Simulation summary

With DFT-LDA, we obtain for LaPb intermetallic [I4_1/amd] a calculated bandgap energy of 0.00 eV.
Calculations on the (010) surface of In3GaPAs3 [Cm] (4.2 Å film) with HSE06 hybrid DFT yield a calculated bandgap energy of 2.29 eV.
Calculations on the (110) surface of Pd5AgZn4 intermetallic [P4/mmm] (8.2 Å film) with HSE06 hybrid DFT yield a calculated bandgap energy of 0.00 eV.
With WC, we obtain for Ta4NbV2 intermetallic [P2_1/m] a calculated bandgap energy of 0.00 eV.
Calculations on the (100) surface of Y2RuF2 (yttrium ruthenium fluoride) [I4/mmm] (5.2 Å film) with BEEF-vdW yield a calculated bandgap energy of 0.00 eV.
With optB86b-vdW, we obtain for ZrRhPdAl [I-4m2] a calculated bandgap energy of 0.00 eV.
With DFT (PBEsol), we obtain for the (11-20) surface of RuIr3 intermetallic [R-3m] (8.1 Å film) a calculated bandgap energy of 0.00 eV.
Calculations on the (100) surface of Ca2Zn3 intermetallic [Immm] (4.4 Å film) with HSE06 hybrid DFT yield a calculated bandgap energy of 0.00 eV.
Calculations on the (0001) surface of Li2ZnSi [P63/mmc] (12.2 Å film) with HSE06 hybrid DFT yield a calculated bandgap energy of 0.00 eV.
Calculations on WCr [P4/nmm] with HSE06 hybrid DFT yield a calculated bandgap energy of 0.00 eV.
Calculations on the (110) surface of Ga2SiSe [I-42d] (4.0 Å film) with HSE06 hybrid DFT yield a calculated bandgap energy of 1.96 eV.
With DFT (PBEsol), we obtain for the (100) surface of V5W2Cr intermetallic [I4/mmm] (4.2 Å film) a calculated bandgap energy of 0.00 eV.
With HSE06 hybrid DFT, we obtain for the (001) surface of thallous triiodide (TlI3) [Pnma] (19.1 Å film) a calculated bandgap energy of 2.67 eV.
With DFT (PBEsol), we obtain for the (100) surface of Nb8Mo intermetallic [I4/mmm] (9.8 Å film) a calculated bandgap energy of 0.00 eV.
With HISS, we obtain for a (100)-oriented slab of CaCo2Si2 (calcium cobalt silicide) (about 10 Å thick, with Pd for the outermost Co) a calculated bandgap energy of 0.00 eV.
Calculations on Pt3S2Se2Te2 [C2/m] with r2SCAN meta-GGA yield a calculated bandgap energy of 0.00 eV.